Computed values

| Formula | Case | Theory | Remark | ¹⁷O C_Q [MHz] |
|---|---|---|---|---|
| amorphous InGaZnO4 (cooled at 3 K/ps) | O atom (bonded to 1 In and 3 Zn; to 2 In and 1 Zn without the defect; 2.15 Å from the defect) at an O vacancy holding one H (charge -1; as H on metal; the missing O was bonded to 2 In and 1 Zn; nearest metals Zn at 1.4 Å, Ga at 1.5 Å, In at 2.4 Å, Zn at 2.9 Å and Zn at 3.5 Å) | LAK on r2SCAN geometries | such values missed their lab check; a learned potential made the glass; metals trap two of the electrons, and in HSE06 such forms are almost never as stable as charge +1 | -4.82 |